isolated Ag adatom on the clean, W-terminated WC(0001) surface by r2SCAN+rVV10 -> shortest distance to an W atom at the most stable adsorption site 2.77 Å, height above the topmost atom of the clean surface at the most stable adsorption site 2.17 Å, Bader charge at the preferred adsorption site -0.19 e, absolute value of the Hirshfeld-projected spin moment on the adatom, most stable site 0.00 μ_B
a single Fe adatom on W(110) by r2SCAN+rVV10 -> shortest distance to an W atom at the most stable adsorption site 2.45 Å, height above the topmost atom of the clean surface at the most stable adsorption site 1.84 Å, Bader charge at the preferred adsorption site -0.03 e, absolute value of the Hirshfeld-projected spin moment on the adatom, most stable site 2.91 μ_B